First-principles data

GGA-PBEsol run on Y2O3 (C2/m) finished: highest zone-centre vibration of the computed cell = 594.3 cm⁻¹
r²SCAN run on BiTaO4 (P2/c) finished: highest zone-centre vibration of the computed cell = 760.3 cm⁻¹
r²SCAN run on BaCaW2O8 (I-4, no. 82) finished: highest zone-centre vibration of the computed cell = 938.5 cm⁻¹, energy of mixing from CaWO4 and BaWO4 in the I41/a structure = 36.88 meV/atom
GGA-PBEsol run on In2BiP (P-4m2, no. 115) finished: highest zone-centre vibration of the computed cell = 271.4 cm⁻¹, energy of mixing from InP and InBi in the F-43m structure = 77.55 meV/atom
r²SCAN run on La2Se3 (Pnma, no. 62) finished: highest zone-centre vibration of the computed cell = 202.3 cm⁻¹
MACE-MPA-0 (machine-learned potential) run on SnGeSi6 (Cm, no. 8) finished: highest zone-centre vibration of the computed cell = 428.4 cm⁻¹, energy of mixing from SnSi3 and GeSi3 in the C2/m structure = 0.907 meV/atom
HSEsol run on SrScGa (P4/nmm, no. 129) finished: highest zone-centre vibration of the computed cell = 257.9 cm⁻¹
GGA-PBEsol run on Cu3C (R-3c, no. 167) finished: highest zone-centre vibration of the computed cell = 696.9 cm⁻¹
rVV10 run on ScInO2ClBr (Pmm2, no. 25) finished: highest zone-centre vibration of the computed cell = 584.5 cm⁻¹, energy of mixing from Sc2O2ClBr and In2O2ClBr in the Pmm2 structure = 39.46 meV/atom
MACE-MPA-0 (machine-learned potential) run on MoRuAu (Fmm2) finished: highest zone-centre vibration of the computed cell = 177.3 cm⁻¹
PET-OMat-S (machine-learned potential) run on LaRu2SiGeN (I4mm, no. 107) finished: highest zone-centre vibration of the computed cell = 880.1 cm⁻¹
PET-OMAD-S (machine-learned potential) run on CaHfZrIr2 (I-4m2) finished: highest zone-centre vibration of the computed cell = 265.3 cm⁻¹, energy of mixing from CaHf2Ir2 and CaZr2Ir2 in the I4/mmm structure = 0.661 meV/atom
r²SCAN run on In2SSe2 (Cm, no. 8) finished: highest zone-centre vibration of the computed cell = 344.9 cm⁻¹
HSE run on SrCuAgTe2 (I-4m2, no. 119) finished: highest zone-centre vibration of the computed cell = 144.9 cm⁻¹, energy of mixing from SrAg2Te2 and SrCu2Te2 in the I4/mmm structure = 29.11 meV/atom
SevenNet-0+D3(BJ) (machine-learned potential) run on LiAg3TiSeS3 (R3m, no. 160) finished: highest zone-centre vibration of the computed cell = 350.4 cm⁻¹
SevenNet-0 (machine-learned potential) run on Sc3GeC (Pm-3m, no. 221) finished: highest zone-centre vibration of the computed cell = 567.6 cm⁻¹
PET-OMAD-S (machine-learned potential) run on Cs2KAg3C6 (C2/m, no. 12) finished: highest zone-centre vibration of the computed cell = 1974 cm⁻¹, energy of mixing from CsAgC2 and KAgC2 in the P4/mmm structure = 9.263 meV/atom
r²SCAN run on Ca6Se5 (C2/m) finished: highest zone-centre vibration of the computed cell = 246.5 cm⁻¹
WC run on MgHg3Te4 (P-43m) finished: highest zone-centre vibration of the computed cell = 247.7 cm⁻¹, energy of mixing from HgTe and MgTe in the F-43m structure = 14.16 meV/atom
GGA-PBEsol run on NaMgAs (P4/nmm, no. 129) finished: highest zone-centre vibration of the computed cell = 309.8 cm⁻¹
PET-OMat-S (machine-learned potential) run on HfCo2Ag (P4/mmm, no. 123) finished: highest zone-centre vibration of the computed cell = 235.8 cm⁻¹
r²SCAN run on Ag4Hg2Si2Te5Se3 (P1, no. 1) (remark: doubtful: this method may have relaxed the cell to another structure than the given one) finished: highest zone-centre vibration of the computed cell = 421.1 cm⁻¹
GGA-PBEsol run on NaTi2BiO6 (R3, no. 146) finished: highest zone-centre vibration of the computed cell = 799.5 cm⁻¹
HISS run on Cu2InAlSe4 (I-4) finished: highest zone-centre vibration of the computed cell = 359.4 cm⁻¹